DFT results

r2SCAN+rVV10//rev-vdW-DF2 gives the reaction cyclo[C(C(CH2)(CH3))CH(O)CHC(CH2)CHCH]* → cyclo[C(C(CH2)2)CH(O)CHC(CH2)CHCH]* + H* on Ru(0001) (remark: not checked against measurements) a ΔE of reaction with adsorbates at infinite separation of -0.71 eV.

rev-vdW-DF2 predicts that the dissociation of adsorbed BHCl into adsorbed BH and Cl on Cu(111) (remark: not checked against measurements) has a ΔE of reaction with adsorbates at infinite separation of 0.04 eV.

rev-vdW-DF2 gives the dissociation of adsorbed MoO(CH2CHCH2) into adsorbed Mo(CH2CHCH2) and O on Mo(110) (remark: this method puts whole depositions too far uphill) a ΔE of reaction with adsorbates at infinite separation of 0.08 eV.

RPBE//rev-vdW-DF2 predicts that the reaction SiCH3* + H* → CH4* + Si* on Ir(111) (remark: not checked against measurements) has a ΔE of reaction with adsorbates at infinite separation of 0.80 eV.

optB88-vdW//rev-vdW-DF2 gives the reaction HCO* → CH* + O* on Mo/N-terminated β-Mo2N(001) (remark: not checked against measurements) a ΔE of reaction with adsorbates at infinite separation of -0.98 eV.

HSE06-D3(BJ)//r2SCAN+rVV10 with a CCSD(T) cluster correction predicts that the reaction SnCl2(g) → SnCl2* (addition to dangling bonds; the Sn atom bridges the two sites) at two bonded surface atoms (bare Si and bare Si) on Si(110) with H termination away from the reaction site (cell cross-section 1.25 nm² parallel to the surface) (remark: not checked against measurements) has a reaction energy from separated reactants to product of -1.17 eV.

r2SCAN+rVV10//rev-vdW-DF2 predicts that the reaction CH2CNHCH2* → CH2CNHCH* + H* on Rh(111) (remark: not checked against measurements; the slab's lower magnetic state isn't used) has a ΔE of reaction with adsorbates at infinite separation of 0.04 eV.

ωB97M-V//r2SCAN+rVV10 predicts that the reaction O-H* + (O)2BCl* → (O)3B* + HCl (later ligand exchange; following O-H* + BCl3 → O-BCl2* + HCl and then O-H* + O-BCl2* → (O)2BCl* + HCl; the grafted B is bonded to two O of the surface) on amorphous SiO2 surface bearing 4.1 OH groups per nm² (cell cross-section 1.45 nm² parallel to the surface) (remark: not checked against measurements; may be largely strain; one patch of a glass that a learned potential made) has a reaction energy with products at infinite separation of 1.47 eV, an energy change of reaction up to the adsorbed products of 1.23 eV and an energy of desorption of the gaseous product of 0.24 eV.

r2SCAN+rVV10//rev-vdW-DF2 gives the reaction AlH(Me-amd)* → Al(Me-amd)* + H* on Al/Rh-terminated RhAl(110) (Me-amd: N,N'-dimethylacetamidinate) (remark: this method puts whole depositions too far uphill) a ΔE of reaction with adsorbates at infinite separation of 0.00 eV.

r2SCAN+rVV10 gives the etch step (*Ge)2SiCl2 + HCl(g) → (*Ge)SiCl3 + *GeH (HCl breaking the Si-Ge back bond; once the site has reacted with 1 HCl) on (100)-oriented Si0.5Ge0.5 with a 2×1 surface whose dimer atoms each carry one Cl (cleavage of the 2.41 Å bond of the Si initially coordinated by Cl at 2.05 and 2.07 Å and Ge at 2.40 and 2.41 Å, cell area 1.22 nm²) (remark: not checked against measurements; includes the strain of a crowded layer; one random arrangement of the alloy; other bonds change too) a product energy relative to the separated reactants of 0.48 eV.

optB88-vdW//r2SCAN+rVV10 predicts that the reaction [C4H9O3P]H* + Hf(NMe2)4 → [C4H9O3P]Hf(NMe2)3* + HNMe2 (Hf(NMe2)4 = tetrakis(dimethylamido)hafnium) at a full inhibitor layer of butylphosphonic acid (bound by BuPO3H2 → PC4H10O3* + H*; 3.8 per nm²), less one molecule per cell, on bare TiSi2(001) in the C54 phase (cell footprint 1.57 nm²) (remark: not checked against measurements; a chelated product may be lower; the slab has a lower form) has an energy of the adsorbed products relative to the separated reactants of -2.26 eV and a reaction energy to the fully separated products, referenced to the separated reactants of -2.14 eV.

PBE0-D3(BJ) on r2SCAN+rVV10 geometries gives the reaction Si-O + H2 → Si-H + H-O of one molecule with one Si-O bond in H-free amorphous silicon oxycarbide with 9 at.% C (Si42C10O64 model) (lowest located in a site search for this bond type) (remark: the same calculation in r2SCAN+rVV10 missed its lab check on reaction energies; the glass is a bond-switching model) a ΔEr with respect to the isolated gas molecule and the empty glass host (exothermic if < 0) of -0.67 eV.

r2SCAN+rVV10 gives the reaction [C4H9O3P]H* + MoOCl4 → [C4H9O3P]MoOCl3* + HCl at a full inhibitor layer of butylphosphonic acid (bound by BuPO3H2 + OH* → PC4H10O3* + H2O; 5.4 per nm²) on a-Al2O3 with an OH site density of 7.2 sites/nm² (cell footprint 1.11 nm²) (remark: not checked against measurements; a chelated product may be lower; one patch of a glass that a learned potential made; other bonds change too; the reference layer relaxed to a lower form; the slab has a lower form) a reaction energy to the fully separated products, referenced to the separated reactants of 0.96 eV.

r2SCAN+rVV10//rev-vdW-DF2 predicts that the reaction CH2CH* → CH2* + CH* on W(110) (remark: not checked against measurements) has a ΔE of reaction with adsorbates at infinite separation of -0.79 eV.

rev-vdW-DF2 predicts that Ru–ligand bond scission in Ru(CH3C(CH2)C(CH2)CH2)* forming Ru* and CH3C(CH2)C(CH2)CH2* on RuAl(100) with Al termination (remark: this method puts whole depositions too far uphill) has a ΔE of reaction with adsorbates at infinite separation of 0.57 eV.